Simulation summary

Al4La4SeS [C2/m, #12]
functional: HISS+SOC
average DOS within approximately ±0.2 eV of the Fermi level: 0.312 states/eV per atom

Zr2Hf [P-62m, #189]
functional: LDA (VWN)
average DOS within approximately ±0.2 eV of the Fermi level: 1.050 states/eV per atom

Mo5Nb2Ti [I4/mmm, #139]
functional: WC
average DOS within approximately ±0.2 eV of the Fermi level: 0.749 states/eV per atom

Ca2PtAuP2 [P-6m2], +1.5% biaxial strain in the (001) plane
functional: r2SCAN
average DOS within approximately ±0.2 eV of the Fermi level: 0.230 states/eV per atom
E(ε) − E(0): 3.347 meV per atom
average in-plane normal stress (+ tensile, − compressive): 1.739 GPa

Al3Ru4Ta [P4/mmm, #123]
functional: r2SCAN
average DOS within approximately ±0.2 eV of the Fermi level: 0.512 states/eV per atom

Zn2AgZr3 [P4/mmm, #123], +1.6% biaxial strain in (001), no Poisson relaxation
functional: PBEsol
average DOS within approximately ±0.2 eV of the Fermi level: 0.679 states/eV per atom
E(ε) − E(0): 6.856 meV per atom
average in-plane normal stress (+ tensile, − compressive): 3.584 GPa

V2Hf2CN3 [P4/mmm, #123]
functional: r²SCAN+SOC
average DOS within approximately ±0.2 eV of the Fermi level: 0.346 states/eV per atom
largest single-atom μ_orb (magnitude): 0.010 μB

InLa2CaN [P4/mmm, #123]
functional: PBEsol
average DOS within approximately ±0.2 eV of the Fermi level: 0.496 states/eV per atom
G_VRH: 43.52 GPa
aggregate Young's modulus Y (VRH): 107.2 GPa
C11: 137.2 GPa
C12: 35.71 GPa
C13: 37.81 GPa

RuTi2Hf2 [R-3m, #166], using the Ti2Nb2Ru cell parameters
functional: LDA (VWN)
average DOS within approximately ±0.2 eV of the Fermi level: 0.956 states/eV per atom

InPdCoSc [F-43m, #216]
functional: optB88-vdW
average DOS within approximately ±0.2 eV of the Fermi level: 0.533 states/eV per atom
average electron speed at the Fermi level: 4.222 10⁵ m/s
spin polarization near EF: 2.25 %
largest on-site spin moment: 0.949 μB

GaAs [P63/mmc]
functional: LDA
average DOS within approximately ±0.2 eV of the Fermi level: 0.428 states/eV per atom

CrB-type TaB, (001) biaxial strain, ε = +1.6%
functional: rSCAN
average DOS within approximately ±0.2 eV of the Fermi level: 0.218 states/eV per atom
average electron speed at the Fermi level: 6.465 10⁵ m/s

Si3C [P63mc], on the lattice of Ge3C
functional: PBEsol
average DOS within approximately ±0.2 eV of the Fermi level: 0.155 states/eV per atom

NbRb2F4 [I4/mmm, #139], using the Cs2NbF4 cell parameters
functional: r²SCAN-L
average DOS within approximately ±0.2 eV of the Fermi level: 0.941 states/eV per atom

VWS3Se [P3m1, #156]
functional: rVV10
average DOS within approximately ±0.2 eV of the Fermi level: 0.330 states/eV per atom
spin polarization near EF: -62.11 %
largest on-site spin moment: 0.771 μB

ZnSrBa [P4/mmm, #123], using the BaCaZn cell parameters
functional: OFR2
average DOS within approximately ±0.2 eV of the Fermi level: 0.907 states/eV per atom